We ran DFT-r2SCAN on the (110) surface of B2 VRu (Pm-3m) (16.8 Å film) and found that its average nearest-neighbor distance is 2.529 Å, its slab thickness between the outermost nuclei is 14.94 Å and its minimum atomic pair distance r$_{min}$ is 2.413 Å. We ran PET-OMat-S (machine-learned potential) on the In$_{Mg}$ defect in tetragonal Ge$_{4}$Ir$_{3}$La$_{2}$Mg (P$\bar{4}$m2) (1/4 substitution) and found that its energy of substitution is 0.53 eV. We ran DFT-HSE06 on Sn substituting for Nb in ZrNbMoIr (F-43m) (12.5% Sn) and found that its DOS near E$_{F}$ (about ±0.4 eV) is 0.195 states/eV per atom. When the cubic Co$_{4}$CuSe$_{8}$ (001) surface (F$\bar{4}$3m) (14.6 Å slab) is calculated with DFT-PBEsol, the DOS near E$_{F}$ (about ±0.2 eV) is 0.554 states/eV per atom.